Compound, Space group, Case, Theory, Remark, Result
gaseous Ta(NEt)Br3⁺, -, "doublet, cation of: tribromo(ethylimido)tantalum", ωB97X-D3(BJ), -, θ_max(Br–Ta–N) 108 °
[In(CH₃N₅)(OH)₂(H₂O)₃]+ (solvent: water), -, "distorted octahedral, singlet, ligand bound by 1 ring N, protonated at ring N; ligand, in any protonation state: 5-aminotetrazolate", B3LYP-D4/C-PCM with no outer waters, -, bond length r(O-H) at the H bearing the most positive charge 0.973 Å; E_ZPE 430.6 kJ/mol; CN of In 6
monoclinic Rh₂Ga₉, "Pc, monoclinic", "r2SCAN structure, axes b < a < c", PBEsol + Boltzmann transport with a constant mean free path, not checked against measurements, "relative resistivity change in a transverse magnetic field (orbital effect, averaged over three axes, B times mean free path of 100 T nm) 3.6 %; relative resistivity change in a transverse magnetic field (orbital effect, averaged over three axes, B times mean free path of 1000 T nm) 73 %; orbital contribution to the longitudinal magnetoresistance at Bλ = 100 T nm, averaged over x, y and z 1.6 %; orbital contribution to the longitudinal magnetoresistance at Bλ = 1000 T nm, averaged over x, y and z 27 %"
beta-Si₃N₄ (0001) (clean surface), -, "Cl atom (bonded to Hf) of intact adsorbed HfCl4, coverage 0.67 per nm²", r²SCAN on r²SCAN+rVV10 geometries, "the surface is metastable, as it has a lower form; partly dissociated, with a bond stretched by over 18%", "Q_Bader of Cl (ground state) -0.62 e; Cl Bader charge (core-hole state, incl. hole charge) 0.08 e; Bader electrons gained by the adsorbate upon core-hole creation (overestimates the charge transfer) 0.33"